Calculated properties

Neutral Sc(Zn) in Sc3CuZn3Si2 (P31m) (27-atom simulation cell) was studied in BEEF-vdW, where its electronic density of states near the Fermi level (within about 0.4 eV) equals 0.433 states/eV per atom.

A sheet of AgHS (Aem2) (4 layers) was studied in rVV10, where its m_e* equals 0.43 m0.